compound & space group & functional & result \\
\hline
RuFeMn6 & Cmmm & DFT (r2SCAN) & formation energy -0.06 eV/atom \\
HfCaCsF7 & Cmcm & DFT (r2SCAN) & mh* (∥ b) 8.6 m₀; a-axis hole effective mass 15 m₀ \\